| Crystal | Symmetry | System | Method | Remark | Result |
|---|---|---|---|---|---|
| PbHg4Se5 | Imm2 | (100) surface plane, 6.6 Å thick | HISS | - | calculated bandgap 1.65 eV |
| KNa2GaH6 | Fm-3m | - | DFT (PBEsol) | - | formation energy 0.04 eV atom⁻¹ |
| CdSnAs2 | Fdd2 | - | DFT (PBEsol) | - | average volume per atom 27.9 A^3/atom |
| Al6BAs7 | R3m | neutral B vacancy (VB), 56-atom supercell | r2SCAN meta-GGA | doubtful: the result may have an error that comes from the set-up or the analysis | average nearest-neighbor outward relaxation at the defect site -0.393 Å |